At the MACE-MPA-0 (machine-learned potential) level, InBP2 (R3m) shows a V/N of 18 A^3/atom.
At the LDA level, Mo3S6TaTe2 (P-6m2) shows a N(E) within ~0.4 eV of EF of 0.228 states/eV per atom.